DFT results

At the r2SCAN level, interstitial H in amorphous In-Ga-Zn oxide (In:Ga:Zn = 1:3:2) (charge -1, with H bonded to Zn at 1.66 Å, Zn at 1.67 Å, and 2.57 Å from the nearest O) (remark: a learned potential made the glass; this method's wavenumbers just missed their lab check) shows a largest harmonic wavenumber of the hydrogen vibrations of 1707 cm-1 and a H Bader charge of -0.43 e.

According to one-shot HSE06 on r2SCAN+rVV10 orbitals and geometries, an isolated slab with 8 metal-atom layers built from bulk ferroelectric Pca21 HfO2 in the (101) orientation (c-axis polarization, substitution of 2 F for one O on both sides of the slab (3 per side, cell area 36 Å²)) (remark: not checked against measurements; it may have no barrier to the lower form; only metastable; the k-mesh can miss a band edge) has an ionization potential of the positively poled surface of 9.42 eV, an IP on the negative side of the polarization of 11.00 eV, a depth of the conduction band minimum below the vacuum level of the positive polar face of 3.92 eV, an electron affinity of the negative polar surface of 5.51 eV and a theoretical bandgap (counting any surface states) of 5.50 eV.

At the ωB97M-V//r2SCAN+rVV10 with a CCSD(T) cluster correction level, the ligand transfer F* + SiCl4 → Cl* + SiFCl3, which hands Cl to a top Si atom (originally bonded to 3 O and 1 F) on low-cristobalite SiO2(101) with 4.9 F per nm² (periodic surface cell, 1.63 nm² in area) (remark: not checked against measurements) shows an adsorption energy before reaction (negative if bound) of -0.37 eV, a net reaction energy including product desorption, relative to the separated reactants of 0.00 eV, a reaction energy to the adsorbed products, referenced to the separated reactants, excluding desorption of -0.39 eV and an E_des of the gaseous product of 0.39 eV.

At the transition-state theory on optB88-vdW//r2SCAN+rVV10 level, (cyclopentadienyl)tris(dimethylamido)hafnium adsorbed on a full inhibitor layer of acetic acid (bound by AcOH → C2H3O2* + ½ H2; 7.6 per nm²) on bare Ru(0001) (1.57 nm² cell, gas at 10 Pa) (remark: not checked against measurements; with estimated vibrations) shows a log₁₀ of the equilibrium fractional surface coverage of the undissociated molecule at 250 °C, reactions excluded of -8.7.

According to RPBE//r2SCAN+rVV10, the reaction O-Hf(NEtMe)3* + H2O → O-Hf(NEtMe)2(OH)* + HNEtMe (co-reactant's ligand exchange; following O-H* + Hf(NEtMe)4 → O-Hf(NEtMe)3* + HNEtMe; the grafted Hf is bonded to two O and one OH of the surface) on hydroxylated monoclinic ZrO2(001), with 7.5 bridging OH per nm² (1.07 nm² cell) (remark: r2SCAN+rVV10 missed its lab check on barriers; a higher saddle may lie on the way; the barrier may be largely the molecule's release from another site) has a barrier height referenced to the adsorbed state of 0.72 eV, a ΔE‡ measured from the infinitely separated reactants of 0.48 eV and an Eb,rev referenced to the adsorbed products of 1.13 eV.

At the ωB97M-V//ωB97X-D3(BJ) level, the gas-phase dissociation GaMe2(OCH2CF3)⁺ → GaMe2 + OCH2CF3⁺ (rearranged) (remark: not checked against measurements) shows an energy change on dissociation at 0 K of 3.00 eV.

According to r2SCAN+rVV10, Co cluster with 6 atoms on Cu(100) (most stable cluster geometry obtained, surface reaction not included) (remark: this method missed its lab check; the reference is hcp Co, though this method puts fcc lower) has an energy per atom relative to the bulk metal of 0.96 eV.

At the LAK on r2SCAN geometries level, a Zn atom (bonded to 5 O; 2.94 Å from the defect) at interstitial H (charge -1; as H on metal; nearest metals Ga at 1.6 Å, Zn at 3.0 Å, In at 3.0 Å, Zn at 3.1 Å and Ga at 3.2 Å) in amorphous InGaZnO4 (cooled at 270 K/ps) (remark: such values missed their lab check; a learned potential made the glass; usually not the lowest form at this charge; includes a lasting rearrangement of the glass) shows a ⁶⁷Zn NQCC (C_Q) of -24.9 MHz.

According to DD-PBE0, interstitial O2 in amorphous In-Zn-O (In:Zn = 1:2) (averaged over sites adjacent to voids, EF at the CBM, relative to O2 gas) (remark: a learned potential made the glass; not checked against measurements, and a related check on crystals missed; without dispersion) has a ΔEf (charge 0) of 1.35 eV, a ΔEf (charge -1) of 0.32 eV and a ΔEf (charge -2) of -0.35 eV.

According to rev-vdW-DF2, the reaction RhCp(CO)2* → RhCp(CO)* + CO* on Al/Rh-terminated RhAl(110) (remark: this method missed its lab check) has a barrier height from the adsorbed reactant to the transition state of 0.26 eV and a transition-state energy relative to the gas-phase reactant of -2.38 eV.

According to rev-vdW-DF2, CH3NH(ads) → CH3N(ads) + H(ads) on Al-terminated Al3Ta(110) (remark: not checked against measurements) has a ΔE_rxn (species adsorbed separately) of 0.35 eV.

According to PBE0-D3(BJ)//ωB97X-D3(BJ), the loss of H2O from GaH3(OH2) to give GaH3 in the gas phase (remark: not checked against measurements) has a bond cleavage energy at 0 K of 0.46 eV.

At the PBEsol level, AlN with the flat-layer hexagonal structure, held unbuckled (wz (0001) in-plane lattice, ε∥ = +1%) (remark: not checked against measurements) shows an energy difference from the wurtzite film, E − E_film(wurtzite) of 321.0 meV per formula unit.

At the PBE0-D3(BJ)//ωB97X-D3(BJ) level, the gas-phase dissociative ionization e⁻ + CF3I → CF3⁺ + I + 2 e⁻ shows a minimum energy thermochemically required for the reaction at 0 K of 11.30 eV.

At the r2SCAN+rVV10 level, tetragonal P42/nmc Hf0.5Zr0.5O2 with Ti substituting 6.25% of the cations (epitaxially strained to the (111) plane of the polar phase at -1% biaxial strain, in its own lowest-energy orientation, single Hf15Zr15Ti2O64 SQS) (remark: the tetragonal cell is distorted, and is tetragonal only on average) shows an average Bader charge of Ti of 2.33 e, an average Bader charge of Hf of 2.73 e, an average Bader charge of Zr of 2.70 e and an average Bader charge of O of -1.35 e.

According to r2SCAN, interstitial O at the IrAl(110)/Ta-terminated WC-type TaN(0001) interface (area per solute 1.14 nm², supercell with 9:16 surface cells, rotation angle 5.9°, in-plane strains in TaN of -0.4% and -4.2%) (remark: this method missed its lab check; an idealized interface, with no sites tried inside the TaN; the host has moments that may be an artifact; the conductor would break within itself first) has a Rice-Wang change in work of separation per solute atom, solute on the TaN fracture surface (negative if embrittling) of -3.03 eV and a change in Griffith work of interfacial separation due to the solute, per unit area, solute on the TaN free surface after cleavage of -0.43 J/m^2.

At the HSE06 ΔSCF level, a Si atom (bonded to 3 O at 1.60 to 1.77 Å and 1 Si at 2.35 Å; 2.5 Å from the defect's centre; 0.6 Å into the amorphous SiO2 from the interface) at a Si dangling bond (backed by three O) (charge +1; 1.5 Å into the amorphous SiO2 from the interface) in a stack of SiO2 on Si(001) (model 2) (remark: atoms' shifts narrowly missed their lab check; one small model of the interface; the frozen core made Si's shifts 12% too large in test molecules; includes this model's interface dipole) shows a binding-energy shift of the Si 2p photoemission line from its mean position in the defect-free Si interior of 3.81 eV.

At the HSE06 level, tetragonal P42/nmc Hf0.5Zr0.5O2 with Ce substituting 18.8% of the cations (zero external stress, random alloy modelled by one Hf13Zr13Ce6O64 SQS) (remark: not checked against measurements; the tetragonal cell is distorted, and is tetragonal only on average) shows a minimum pseudocubic lattice parameter of 5.152 Å, an intermediate pseudocubic lattice parameter of 5.152 Å and a long-axis lattice parameter of the pseudocubic cell of 5.239 Å.

According to r2SCAN+rVV10, the reaction HF(g) → HF(surface, split or whole) on β-Si3N4(0001) surface bearing 6.0 NH2 and 6.0 NH per nm², with 4.0 HF per nm² adsorbed (periodic surface cell, 1.50 nm² in area) (remark: not checked against measurements) has an average reaction energy from zero to this coverage of -1.25 eV and an average ΔE of reaction over the coverage range from 2.7 per nm² to the present coverage of -1.32 eV.

According to HSE06//r2SCAN+rVV10, the removal of one surface atom as SiH(g) on (2×1)-reconstructed Si(100) with OH/H-capped dimers (one of each per dimer), every OH on the same side of the row (periodic surface cell, 1.18 nm² in area) (remark: not checked against measurements; an upper bound) has a ΔE_removal at the most favorable site found, with any ligands drawn from the surface of 6.82 eV.

According to RPBE on rescaled rev-vdW-DF2 geometries, one hafnium atom incorporated on the nickel sublattice of NiSi2 at 0.7 Å below the silicon-terminated (111) face (remark: the same calculation in rev-vdW-DF2 missed its lab check on pure metals) has a reaction energy for substituting Hf for Ni, consuming solid Hf and forming ferromagnetic solid Ni of 1.29 eV.

At the HSE06 on r2SCAN+rVV10 geometries level, a rutile TiO2 supercell (16 formula units) containing 1 oxygen vacancy and 2 Al substituting for Ti (most stable arrangement identified, cell fully relaxed at 0 GPa) (remark: not checked against measurements) shows an energy relative to 0.875 rutile TiO2 + 0.063 corundum Al2O3 of 81.3 meV per formula unit.

At the CCSD(T)//ωB97X-D3(BJ) level, dissociative electron attachment to gas-phase SnH2 yielding SnH⁻ + H (remark: not checked against measurements) shows a minimum energy thermochemically required for the reaction at 0 K of 1.41 eV.

According to CCSD(T)//PBE0-D3(BJ), the gas-phase reaction Mo(CO)5(PF3) → Mo(CO)4(PF3) + CO has a BDE_298 of 163.0 kJ/mol.

At the rev-vdW-DF2 level, C in place of one Ti atom 2.2 Å below the TiN(100) surface (carbon relaxes away from the ideal site) (remark: metastable, as a structure with a displaced host atom lies over 1 eV lower) shows a height of the carbon atom over the uppermost atoms of the pristine surface of -1.60 Å, an off-site displacement of C of 0.95 Å, a nearest C–N separation of 1.38 Å, a net Bader charge of C of 1.05 e and a largest host-lattice atomic displacement u_max of 0.40 Å.

According to r2SCAN, an O atom (neighbours In at 2.08 Å (which has 3 O), In at 2.16 Å (5 O), In at 2.18 Å (5 O), In at 2.60 Å (6 O); 2.26 Å from the defect) at an O vacancy (charge +1; the missing O was bonded to 3 In; nearest metals In at 1.7 Å, In at 2.1 Å, In at 2.7 Å, In at 3.0 Å and In at 3.5 Å) in In-Ga-Zn oxide (amorphous, 10:1:1 metal atomic ratio) (remark: not checked against measurements; a learned potential made the glass; the structure isn't a minimum in HSE06; this form is never the stable one in HSE06) has a Fermi contact coupling A_iso of ¹⁷O of -35.7 MHz, a smallest-magnitude principal value of the ¹⁷O hyperfine tensor of -20.0 MHz, a principal value of A(¹⁷O) with the second-largest magnitude of -20.5 MHz and a ¹⁷O hyperfine principal value (largest in magnitude) of -66.5 MHz.

At the r2SCAN+rVV10//rev-vdW-DF2 level, Mo(110) with an adlayer of Cl atoms (slab area 1.12 × 10⁻¹⁴ cm² per cell) shows an E_f per adsorbate at 0.9 nm⁻² (average, referenced to Cl2(g)) of -3.26 eV, an E_f per adsorbate at 3.6 nm⁻² (average, referenced to Cl2(g)) of -3.31 eV, an E_f per adsorbate at 5.3 nm⁻² (average, referenced to Cl2(g)) of -3.27 eV, an E_f per adsorbate at 7.1 nm⁻² (average, referenced to Cl2(g)) of -3.15 eV, an E_f per adsorbate at 8.0 nm⁻² (average, referenced to Cl2(g)) of -3.08 eV and an E_f per adsorbate at 8.9 nm⁻² (average, referenced to Cl2(g)) of -2.99 eV.

At the r2SCAN+rVV10 level, a C atom (in C5MoO5; bonded to O and Mo; C-O 1.14 Å, C-Mo 2.00 Å; one of 2 alike) of reacted Mo(CO)6 (split into C5MoO5 (on Ir and O) and CO (on Ir)) on (111) surface of iridium with 25% of its fcc hollows occupied by oxygen in a 2×2 superstructure (surface concentration Γ = 0.98 nm⁻²) (remark: other products may be lower) shows a height relative to the topmost heavy atom of the surface before adsorption of 1.8 Å.

At the RPBE//rev-vdW-DF2 level, SiH4* + Br* → SiH3* + HBr* on the Si-terminated C49-TiSi2(021) surface (lattice parameters a < c < b) (remark: DFT didn't follow the whole path) shows an activation barrier with respect to the separately adsorbed reactants of 0.81 eV.

According to r2SCAN, an O atom (bonded to 4 In at 2.18 to 2.33 Å) (the higher in coupling of 2 such) in In2O3 (amorphous) (non-defective cell, melt-quench realization 1) (remark: such values missed their lab check; a learned potential made the glass) has an oxygen-17 quadrupolar coupling C_Q of -1.21 MHz and an asymmetry parameter of the nuclear quadrupole interaction of 0.60.

According to ωB97X-D3(BJ), the first-order saddle point along the gas-phase abstraction path from GeCl4 + CH3 to GeCl3 + CH3Cl (on the doublet potential energy surface) has a r(Ge–Cl) for the bond being broken of 2.33 Å, an order of the breaking germanium-chlorine bond from Mayer analysis of 0.75, an incipient C–Cl bond distance of 2.07 Å and a C–Cl Mayer bond order (forming bond) of 0.50.

According to rev-vdW-DF2, the reaction Al(N(CH3)2)(acac)* → Al(N(CH3)2)* + acac* on Al/Sc-terminated Al3Sc(111) (acac: acetylacetonate) (remark: DFT didn't follow the whole path) has a TS Al···O distance (bond cleavage) of 2.55 Å, an absolute value of the transition-state imaginary frequency, frozen slab of 67 cm-1, a q_ads(TS), net Bader charge of -2.46 e and a ZPE difference between transition state and initial state of -0.09 eV.